Computed values

| compound | symmetry | system | observed | theory | remark | calculated smallest direct gap [eV] |
|---|---|---|---|---|---|---|
| trigonal MgHgZnS₃ | P3m1 | - | - | HSE06@PBE | - | 1.915 |
| rhombohedral ordered Ga₀.₂Al₀.₈P₀.₆As₀.₄(112̄0) | R3m | thickness t = 3.9 Å | - | PBEsol | - | 2.096 |
| rhombohedral ordered InSe₀.₅S₀.₅ | R3m | - | - | rVV10 | - | 0.435 |
| trigonal Ga₂AlSb₃ | P3m1 | - | - | LDA | doubtful: the gap is so narrow that the bands may be crossed or inverted | 0.120 |
| rhombohedral ScSbSe₂Te | R3m | isolated sheet, 1 layer thick | - | PBE+D3(BJ) | - | 0.608 |
| rhombohedral ordered PbTe₀.₅S₀.₅(112̄0) | R3̄m | thickness t = 10.9 Å | - | HSE06 | - | 0.780 |
| CdTe | - | - | band gap 1.5 eV (sphalerite, at Γ) | MS2 | - | 0.907 |
| rhombohedral ordered Cd₀.₅Zn₀.₅Te(112̄0) | R3m | thickness t = 6.8 Å | - | PBEsol+D3(BJ) | - | 1.524 |